Calculated properties

InZnNi4Hf2 [P-3m1], (10-10) surface, 7.2 Å film by optPBE-vdW (remark: doubtful: it includes the strain energy of another functional's geometry) -> surface formation energy 2.12 J/m^2
Al2Ti6C [Fm-3m], (111) surface, 18.9 Å film by DFT (PBEsol) -> vacuum work function 4.35 eV
MnCo3Al2 [P4/mmm], (101) surface, 5.4 Å film by DFT (PBEsol) -> mean nearest-neighbour distance 2.388 Å, film thickness (nucleus to nucleus) 4.311 Å, shortest interatomic distance d_min 2.379 Å
CuPt3 [R-3m], (11-20) surface, 4.1 Å film by hybrid DFT (HSE06) -> vacuum work function 5.03 eV